CH3CH2CH2C* → CH3CH2CHC* + H* on Ir(211); r2SCAN+rVV10//rev-vdW-DF2 (remark: the same calculation in rev-vdW-DF2 missed its lab check); activation barrier relative to the adsorbed reactant: 0.38 eV
gas-phase dissociative electron attachment e⁻ + triaz → (CH3)2CHNNN + iPr⁻, parent molecule: the neutral radical of the 1,3-diisopropyltriazenido ligand; r2SCAN-D4//ωB97X-D3(BJ) (remark: not checked against measurements); thermodynamic threshold energy at 0 K: 0.96 eV
low quartz (silicon(IV) oxide), C replacing Si complexed with F replacing O, in its lowest form at each charge; DD-r2SCAN (remark: not checked against measurements); Ω_rel at q = 0: -3.2 Å³
amorphous form of InGaZnO4, In atom (bonded to 5 O; 3.99 Å from the defect) at an O vacancy (charge +2; the missing O was bonded to 2 In, 1 Ga and 1 Zn; nearest metals In at 2.3 Å, Zn at 2.4 Å, In at 2.5 Å, Ga at 2.8 Å and Zn at 3.3 Å); HSE06 on r2SCAN geometries (remark: such values missed their lab check, which had only other elements; a learned potential made the glass); ¹¹⁵In NMR quadrupolar coupling parameter C_Q: -175 MHz